Simulation summary

r²SCAN predicts that the Mg$_{3}$Pt$_{3}$Au$_{2}$B (20$\bar{1}$) surface (C2/m) has a surface energy per unit area of 1.07 J/m².

r2SCAN+U gives the CuAl$_{2}$O$_{4}$ (110) surface (I4$_{1}$/amd) (remark: may be polar) a surface energy per unit area of 1.72 J/m².

r²SCAN predicts that the Sc$_{3}$RhO$_{6}$ (21$\bar{3}$4) surface (R$\bar{3}$) has a surface energy per unit area of 1.53 J/m².

r2SCAN+rVV10 gives the wurtzite-derived Zn$_{2}$SbN$_{3}$ (100) surface a surface energy per unit area of 1.42 J/m².

r²SCAN gives the Pt$_{3}$B (11$\bar{2}$1) surface (P6$_{3}$22) a surface energy per unit area of 1.54 J/m².

r2SCAN+rVV10 gives the Rb$_{4}$Sc$_{3}$Sb$_{3}$Se$_{8}$ (0001) surface (P$\bar{3}$m1) (remark: perhaps lowered by a distortion) a surface energy per unit area of 0.30 J/m².

r²SCAN gives the (01-15) surface of LiAgCl2 (R-3m) a surface energy per unit area of 0.29 J/m².

GGA-PBEsol gives the Cu$_{2}$NiAl (112) surface (I4/mmm) (spin-unpolarized) a surface energy per unit area of 1.71 J/m².

r²SCAN gives the NaAgScInO$_{4}$ (203) surface (P2$_{1}$/m) a surface energy per unit area of 0.96 J/m².

r²SCAN gives the Ti$_{15}$Sn$_{4}$OsO$_{40}$ (001) surface (P$\bar{1}$) a surface energy per unit area of 1.30 J/m².

r2SCAN+rVV10 predicts that the (001) surface of ZrVBi (I4/mmm) has a surface energy per unit area of 0.66 J/m².

r²SCAN gives the CsGaS$_{2}$-mC16 (110) surface a surface energy per unit area of 0.13 J/m².